{"compound": "BSe", "system": "sheet, two layers, turned 180°, Se over a hollow", "method": "N12-SX", "computed band gap [eV]": 3.35}
{"compound": "AgAuCu2Co2Sn2", "space_group": "Pmmm", "system": "(1+1) SL", "method": "HSE06", "computed band gap [eV]": 0.00}
{"compound": "Nb4C3", "space_group": "R-3m", "method": "HSE12", "density of states within about 0.4 eV of the Fermi level [states/eV per atom]": 0.215}
{"compound": "NiIn2", "space_group": "I4/mcm", "method": "SevenNet-0 (machine-learned potential)", "volume [Å³ per atom]": 19.5}
{"compound": "Ti2Co4IrPt", "space_group": "P4/mmm", "system": "1 + 1 superlattice", "method": "WC", "density of states within about 0.4 eV of the Fermi level [states/eV per atom]": 1.076}
{"compound": "TaNbPd2", "space_group": "Pmma", "system": "(1+1) SL", "method": "revTPSS", "remark": "doubtful: it includes the strain energy of another functional's geometry", "formation energy [eV per atom]": -0.31}
{"compound": "Re2AlGaSi2", "space_group": "P21/m", "system": "(2+2) SL", "method": "r2SCAN-L", "volume [Å³ per atom]": 13.6}
{"compound": "Na2SiO3", "space_group": "Cmc21", "method": "GW (G₀W₀@HSE06)", "computed band gap [eV]": 7.35}